DFT results

Within MS-B86bl, the Zr$_{3}$Au(1 1 0) surface (#123) (9.0 Å slab) is found to have an electron work function of 3.6 eV.
Within r²SCAN+SOC, the (11-20) surface of SrLaCu2As2 (P-3m1) (6.2 Å film) is found to have an electron work function of 3.1 eV.
the CoGa$_{2}$(0 0 1) surface (#63) (17.2 Å slab) was studied in r2SCAN, where its electron work function equals 4.3 eV.
Within rVV10, a 2D slab of V$_{2}$MoTe$_{6}$ (#12) (2 ML) is found to have an electron work function of 4.8 eV.
Within r2SCAN, the Ba$_{3}$As(11$\bar{2}$0) surface (#166) (6.9 Å slab) is found to have an electron work function of 2.4 eV.
The (10-10) surface of Mg6MnGa2 (P-62m) (6.9 Å film) was studied in HSE06 (remark: not the ground state), where its electron work function equals 3.8 eV.
Within r²SCAN+SOC, the Pd$_{5}$Ag$_{3}$(1 1 0) surface (#69) (11.4 Å slab) is found to have an electron work function of 5.0 eV.
Within HSE06, the Ti$_{5}$C$_{4}$O(0 0 1) surface (#71) (22.8 Å slab) (remark: doubtful) is found to have an electron work function of 3.5 eV.
Within r²SCAN+SOC, the (110) surface of HfTi3Cu2 (P4mm) (6.3 Å film) is found to have an electron work function of 4.0 eV.
the α-titanium(10$\bar{1}$1) surface (19.8 Å slab) was studied in TASK, where its electron work function equals 3.3 eV. Measurements on Ti (P63/mmc) find a work function of 4.1 eV (polycrystal, preferred literature value).
The (0001) surface of Ta3Mo4 (R-3m) (6.5 Å film) was studied in SCAN+rVV10, where its electron work function equals 3.8 eV.
The (010) surface of La2Sb (Pnma) (10.1 Å film) was studied in r2SCAN, where its electron work function equals 3.0 eV.
A (11$\bar{2}$0) surface slab of TaCo$_{2}$NiSi$_{5}$ (roughly 8 angstroms thick, using the ordered phase's crystallographic axes) was studied in N12, where its electron work function equals 4.5 eV.
Within r2SCAN, a (110) surface slab of Y$_{4}$PtIn$_{3}$ (slab thickness of about 10 Å, indexed in the ordered cell, Y atoms nearest the surface replaced with Sc) is found to have an electron work function of 3.8 eV.
Within r2SCAN, the (100) surface of Rh3Pt (I4/mmm) (5.7 Å film) is found to have an electron work function of 5.1 eV.
the TaRhCoZn(1 1 0) surface (#216) (6.4 Å slab) was studied in optPBE-vdW, where its electron work function equals 4.8 eV.